Computed values

According to rVV10, a vanadium atom occupying a W lattice site (site 1 of 3) in ordered WSe1.5Te0.5 [Cm, No. 8] (1 in 8) has a lattice constant a of 6.830 Å, a lattice constant b of 26.91 Å, a lattice constant c of 3.422 Å, a mean distance from the doped site to its 6 nearest neighbours of 2.538 Å and a change in volume per atom of -0.458 %.

At the DFT-PBE level, the V_Co^{×} defect in CaF2-type cobalt disilicide (24-atom cell, Si-rich) (remark: doubtful: it includes the strain energy of another functional's geometry) shows a defect formation energy of 0.99 eV.

At the DFT-PBE level, the Bi_Ti defect (site 2 of 2) in LiTi2O4 [Imm2, No. 44] (1 in 10) shows a density of states within about 0.4 eV of the Fermi level of 0.209 states/eV per atom.

At the DFT-r2SCAN level, a (0001) surface slab of nickel (Ni) (about 10 Å thick, with Co for the outermost Ni) shows a theoretical band gap of 0.00 eV.